First-principles data

Crystal  Case  Method  Remark  Result
amorphous InGaZnO4 (a-InGaZnO4)  O atom (bonded to 3 In and 1 Zn at 2.03 to 2.24 Å), defect-free quenched configuration #5  r²SCAN  such values missed their lab check; a learned potential made the glass  ¹⁷O NMR quadrupolar coupling parameter C_Q 2.76 MHz; ηQ 0.70
amorphous ternary oxide containing indium and zinc in a mole ratio of 1 to 3  O atom (bonded to 2 In and 2 Zn at 1.92 to 2.18 Å) (the lower in coupling of 2 such), defect-free quenched configuration #1  r²SCAN  such values missed their lab check; a learned potential made the glass; the sign means little, as η is near 1  ¹⁷O NMR quadrupolar coupling parameter C_Q 0.96 MHz; ηQ 0.91
amorphous ternary oxide containing indium and zinc in a mole ratio of 1 to 2  O atom (bonded to 1 In and 3 Zn at 1.94 to 2.12 Å) (the 2nd highest in coupling of 3 such), defect-free quenched configuration #1  r²SCAN  such values missed their lab check; a learned potential made the glass; the sign means little, as η is near 1  ¹⁷O NMR quadrupolar coupling parameter C_Q -1.67 MHz; ηQ 0.99
amorphous In-Ga-Zn-O (In:Ga:Zn = 5:1:6)  O atom (bonded to 3 In at 2.10 Å), defect-free quenched configuration #2  r2SCAN with semicore states  such values missed their lab check; a learned potential made the glass  ¹⁷O NMR quadrupolar coupling parameter C_Q 4.86 MHz
amorphous In-Ga-Zn-O (In:Ga:Zn = 1:3:2)  O atom (bonded to 2 Ga and 1 Zn at 1.82 to 1.95 Å), defect-free quenched configuration #5  HSE06 on r2SCAN geometries  such values missed their lab check; a learned potential made the glass  ¹⁷O NMR quadrupolar coupling parameter C_Q 4.90 MHz
amorphous In-Ga-Zn-O (In:Ga:Zn = 3:2:1)  O atom (bonded to 1 In and 2 Ga; 2.85 Å from the defect) at interstitial H (charge +1; as a hydroxyl; nearest metals Ga at 2.4 Å, Ga at 2.7 Å, In at 2.8 Å, Ga at 3.1 Å and Ga at 3.4 Å)  HSE06 on r2SCAN geometries  such values missed their lab check; a learned potential made the glass  ¹⁷O NMR quadrupolar coupling parameter C_Q 6.26 MHz
amorphous In-Ga-Zn-O (In:Ga:Zn = 1:1:2)  O atom (bonded to 1 In and 3 Zn; 3.04 Å from the defect) at an O vacancy holding two H (charge +2; as one H on metal and a hydroxyl; the missing O was bonded to 2 In and 2 Zn; nearest metals Zn at 1.8 Å, In at 2.1 Å, In at 2.4 Å, Zn at 3.0 Å and Ga at 3.4 Å)  HSE06 on r2SCAN geometries  such values missed their lab check; a learned potential made the glass; the sign means little, as η is near 1  ¹⁷O NMR quadrupolar coupling parameter C_Q -1.44 MHz
amorphous ternary oxide containing gallium and zinc in a mole ratio of 1 to 1  O atom (bonded to 2 Ga and 1 Zn; 3.18 Å from the defect) at an O vacancy (charge 0; the missing O was bonded to 2 Ga and 1 Zn; nearest metals Zn at 1.6 Å, Ga at 1.6 Å, Ga at 2.7 Å, Zn at 3.7 Å and Ga at 3.7 Å)  HSE06 on r2SCAN geometries  such values missed their lab check; a learned potential made the glass  ¹⁷O NMR quadrupolar coupling parameter C_Q 5.84 MHz
amorphous ternary oxide containing gallium and zinc in a mole ratio of 1 to 5  O atom (bonded to 1 Ga and 2 Zn at 1.79 to 1.98 Å), defect-free quenched configuration #2  r²SCAN  such values missed their lab check; a learned potential made the glass  ¹⁷O NMR quadrupolar coupling parameter C_Q 4.15 MHz; ηQ 0.70
amorphous In-Ga-Zn-O (In:Ga:Zn = 10:1:1)  O atom (bonded to 3 In and 1 Zn at 2.08 to 2.21 Å), defect-free quenched configuration #4  LAK on r2SCAN geometries  such values missed their lab check; a learned potential made the glass  ¹⁷O NMR quadrupolar coupling parameter C_Q 2.54 MHz
amorphous ternary oxide containing indium and zinc in a mole ratio of 1 to 1  O atom (bonded to 4 Zn at 1.94 to 1.97 Å), defect-free quenched configuration #1  LAK on r2SCAN geometries  such values missed their lab check; a learned potential made the glass  ¹⁷O NMR quadrupolar coupling parameter C_Q 1.91 MHz
amorphous ternary oxide containing indium and gallium in a mole ratio of 1 to 5  O atom (neighbours Ga at 1.86 Å (which has 4 O), Ga at 1.87 Å (5 O), Ga at 1.90 Å (4 O); 2.49 Å from the defect) at an O vacancy holding one H (charge +1; as H on metal; the missing O was bonded to 3 Ga; nearest metals Ga at 1.8 Å, Ga at 2.2 Å, Ga at 2.3 Å, Ga at 2.8 Å and Ga at 3.4 Å)  HSE06 on r2SCAN geometries  such values missed their lab check; a learned potential made the glass  ¹⁷O NMR quadrupolar coupling parameter C_Q 5.63 MHz; ηQ 0.46
amorphous ternary oxide containing indium and gallium in a mole ratio of 1 to 1  O atom (bonded to 3 In and 1 Ga; 3.37 Å from the defect) at interstitial H (charge +1; as a hydroxyl; nearest metals Ga at 2.4 Å, In at 2.7 Å, Ga at 2.8 Å, In at 2.9 Å and In at 3.1 Å)  LAK on r2SCAN geometries  such values missed their lab check; a learned potential made the glass; includes a lasting rearrangement of the glass  ¹⁷O NMR quadrupolar coupling parameter C_Q 1.79 MHz
amorphous In-Ga-Zn-O (In:Ga:Zn = 2:1:2)  O atom (bonded to 1 In and 3 Zn; 3.77 Å from the defect) at interstitial H (charge +1; as a hydroxyl; nearest metals Zn at 2.4 Å, Zn at 2.5 Å, In at 2.8 Å, Ga at 3.0 Å and In at 3.1 Å)  LAK on r2SCAN geometries  such values missed their lab check; a learned potential made the glass  ¹⁷O NMR quadrupolar coupling parameter C_Q 1.94 MHz
amorphous In2O3  O atom (bonded to 4 In; 3.13 Å from the defect) at an O vacancy holding two H (charge 0; as two H on metals; the missing O was bonded to 4 In; nearest metals In at 2.0 Å, In at 2.1 Å, In at 2.9 Å, In at 3.2 Å and In at 3.6 Å)  HSE06 on r2SCAN geometries  such values missed their lab check; a learned potential made the glass; the structure isn't a minimum in HSE06; the sign means little, as η is near 1  ¹⁷O NMR quadrupolar coupling parameter C_Q -2.28 MHz
amorphous In-Ga-Zn-O (In:Ga:Zn = 1:1:4)  O atom (bonded to 4 Zn; 2.67 Å from the defect) at an O vacancy (charge +2; the missing O was bonded to 1 Ga and 3 Zn; nearest metals Zn at 1.8 Å, Zn at 2.3 Å, Zn at 2.3 Å, Ga at 2.3 Å and Ga at 3.2 Å)  HSE06 on r2SCAN geometries  such values missed their lab check; a learned potential made the glass; includes a lasting rearrangement of the glass  ¹⁷O NMR quadrupolar coupling parameter C_Q -2.82 MHz
amorphous In-Ga-Zn-O (In:Ga:Zn = 3:1:1)  O atom (bonded to 2 In, 1 Ga and 1 Zn; 3.69 Å from the defect) at interstitial H (charge -1; as a hydroxyl; nearest metals In at 2.7 Å, In at 2.8 Å, In at 2.9 Å, In at 3.0 Å and Zn at 3.1 Å)  HSE06 on r2SCAN geometries  such values missed their lab check; a learned potential made the glass; metals trap two of the electrons, and in HSE06 such forms are almost never as stable as charge +1; includes a lasting rearrangement of the glass  ¹⁷O NMR quadrupolar coupling parameter C_Q -3.64 MHz
amorphous In-Ga-Zn oxide (In:Ga:Zn = 3:1:2)  O atom (bonded to 3 In; 3.12 Å from the defect) at an O vacancy holding one H (charge +1; as H on metal; the missing O was bonded to 3 In and 1 Zn; nearest metals Zn at 2.0 Å, In at 2.2 Å, In at 2.5 Å, In at 2.5 Å and In at 3.6 Å)  r²SCAN  such values missed their lab check; a learned potential made the glass  ¹⁷O NMR quadrupolar coupling parameter C_Q 5.49 MHz; ηQ 0.31
amorphous In-Ga-Zn-O (In:Ga:Zn = 1:4:1)  O atom (bonded to 1 In and 3 Ga; 3.05 Å from the defect) at an O vacancy (charge 0; the missing O was bonded to 1 In and 2 Ga; nearest metals Ga at 1.3 Å, Ga at 1.7 Å, In at 2.5 Å, Ga at 3.1 Å and Ga at 3.4 Å)  r²SCAN  such values missed their lab check; a learned potential made the glass  ¹⁷O NMR quadrupolar coupling parameter C_Q 1.77 MHz; ηQ 0.83
amorphous In-Ga-Zn-O (In:Ga:Zn = 5:1:3)  O atom (bonded to 4 In at 2.12 to 2.17 Å), defect-free quenched configuration #4  HSE06 on r2SCAN geometries  such values missed their lab check; a learned potential made the glass  ¹⁷O NMR quadrupolar coupling parameter C_Q -1.44 MHz
amorphous In-Ga-Zn-O (In:Ga:Zn = 2:1:3)  O atom (bonded to 1 In, 1 Ga and 2 Zn; 3.90 Å from the defect) at interstitial H (charge -1; as a hydroxyl; nearest metals Zn at 2.4 Å, Zn at 2.5 Å, In at 2.6 Å, In at 2.6 Å and In at 2.7 Å)  LAK on r2SCAN geometries  such values missed their lab check; a learned potential made the glass; metals trap two of the electrons, and in HSE06 such forms are almost never as stable as charge +1; includes a lasting rearrangement of the glass  ¹⁷O NMR quadrupolar coupling parameter C_Q 2.03 MHz
amorphous ternary oxide containing gallium and zinc in a mole ratio of 1 to 2  O atom (bonded to 2 Ga and 2 Zn; 2.95 Å from the defect) at interstitial H (charge -1; as a hydroxyl; nearest metals Ga at 2.4 Å, Zn at 2.5 Å, Zn at 2.5 Å, Zn at 2.6 Å and Zn at 3.0 Å)  HSE06 on r2SCAN geometries  such values missed their lab check; a learned potential made the glass; it may ionize in a larger cell; metals trap two of the electrons, and in HSE06 such forms are almost never as stable as charge +1  ¹⁷O NMR quadrupolar coupling parameter C_Q 2.47 MHz
amorphous ternary oxide containing indium and gallium in a mole ratio of 1 to 2  O atom (bonded to 1 In and 3 Ga; 3.11 Å from the defect) at an O vacancy holding one H (charge +1; as H on metal; the missing O was bonded to 1 In and 2 Ga; nearest metals Ga at 1.9 Å, Ga at 2.0 Å, In at 2.3 Å, In at 3.3 Å and Ga at 3.5 Å)  LAK on r2SCAN geometries  such values missed their lab check; a learned potential made the glass  ¹⁷O NMR quadrupolar coupling parameter C_Q 1.83 MHz
amorphous In-Ga-Zn-O (In:Ga:Zn = 2:2:1)  O atom (bonded to 3 Ga; 3.01 Å from the defect) at interstitial H (charge +1; as a hydroxyl; nearest metals Ga at 2.4 Å, Ga at 2.4 Å, In at 2.9 Å, In at 3.1 Å and Ga at 3.1 Å)  HSE06 on r2SCAN geometries  such values missed their lab check; a learned potential made the glass  ¹⁷O NMR quadrupolar coupling parameter C_Q 4.41 MHz